First-principles data

With vdW-DF-C09, we obtain for hexagonal HfZrN2 (P-6m2) an atomic volume of 11.7 A^3/atom.